First-principles data

At the PBEsol level, potassium indium selenide (KInSe) in Cmcm, No. 63 shows a formation enthalpy of -0.54 eV/atom. At the WC level, intermetallic TiRuPtCu in Pmmm, No. 47 shows a formation enthalpy of -0.48 eV/atom. At the PET-MAD-S 1.6 (machine-learned potential) level, rubidium sodium zirconium fluoride (RbNaZrF6) in P312, No. 149 shows a formation enthalpy of -3.66 eV/atom. According to r2SCAN+D3(BJ)-ATM, ordered In0.8Al0.2As in I-4m2, No. 119 (remark: doubtful: it includes the strain energy of another functional's geometry) has a formation enthalpy of -0.41 eV/atom. According to HSE06, intermetallic Pt2Cu5Ag in I4/mmm, No. 139 has a formation enthalpy of -0.12 eV/atom. According to HSE06, Sc4As3Se in Pm-3m (remark: doubtful: it includes the strain energy of another functional's geometry) has a formation enthalpy of -1.70 eV/atom. At the HSE06 level, silver manganese gallium telluride (AgMn2GaTe4) in I-42m, No. 121 (remark: not the ground state) shows a formation enthalpy of -0.56 eV/atom. At the r²SCAN level, ordered Hf0.5Zr0.5WSi2 in Pm, No. 6 shows a formation enthalpy of -0.44 eV/atom. According to PBEsol, Ir2ZnAl in P4/mmm has a formation enthalpy of -0.58 eV/atom. According to r²SCAN, TaZrCrRu in P4mm has a formation enthalpy of -0.24 eV/atom. At the r²SCAN level, ordered Mg0.4Cd0.4Zn0.2Te in Imm2, No. 44 shows a formation enthalpy of -0.75 eV/atom. According to PBEsol, NaAsSe2 in R-3m, No. 166 has a formation enthalpy of -0.52 eV/atom. According to r²SCAN, NaLuPoTe in R-3m, No. 166 (remark: doubtful: it includes the strain energy of another functional's geometry) has a formation enthalpy of -1.36 eV/atom. According to LDA, intermetallic ZrTiIr in Imma, No. 74 (remark: doubtful: it includes the strain energy of another functional's geometry) has a formation enthalpy of -0.75 eV/atom. At the SevenNet-l3i5 (machine-learned potential) level, ordered KLu2Ta0.5Nb0.5O6 in Cm, No. 8 shows a formation enthalpy of -3.07 eV/atom. At the r²SCAN level, W5Nb3 in P-4m2 shows a formation enthalpy of 0.17 eV/atom. According to r²SCAN, scandium hafnium tin nitride (ScHfSnN) in P6_3mc, No. 186 has a formation enthalpy of -1.28 eV/atom. According to PET-MAD-S 1.6 (machine-learned potential), ordered HgSn0.5Ge0.5P2 in I-4, No. 82 has a formation enthalpy of -0.01 eV/atom. At the PBEsol level, Mg2Cd2SSe3 in P3m1 shows a formation enthalpy of -0.92 eV/atom. At the mBEEF level, CuHfO3 in R3c (remark: doubtful: it includes the strain energy of another functional's geometry) shows a formation enthalpy of -2.46 eV/atom. According to PET-OMat-S (machine-learned potential), intermetallic Mg3TiPd4 in P4/mmm, No. 123 has a formation enthalpy of -0.68 eV/atom. According to r²SCAN, SrCuO2 in Cmcm has a formation enthalpy of -1.80 eV/atom. According to PBEsol, Al2S2Te in I4_1md, No. 109 has a formation enthalpy of -0.86 eV/atom. According to BLYP, copper titanium sulfide (Cu4TiS4) in I-42m, No. 121 has a formation enthalpy of -0.67 eV/atom.